Calculated properties

Hf2RhIrGe2 (Pmc21) by r2SCAN meta-GGA => real part ε1 of the complex permittivity for 633 nm light 7.9, optical dielectric constant (imaginary part, 633 nm) 22
CaRhSb (Pnma) by r2SCAN meta-GGA => absorption cross section per unit volume of a small sphere in water from 400 to 700 nm 23 μm²/μm³, absorption cross section per unit volume of a small sphere in water from 700 to 1350 nm 9.0 μm²/μm³
CrPbRbF₆ (P3, no. 143) by r2SCAN+U => hole effective mass in the ab plane 6.5 m₀
Pt₄Y₃Ca₃ (Amm2, no. 38) by r2SCAN meta-GGA => N_3d(EF) of Ca in states/(eV·Ca atom) 0.42, N_4d(EF) of Y in states/(eV·Y atom) 0.84, N_5d(EF) of Pt in states/(eV·Pt atom) 0.12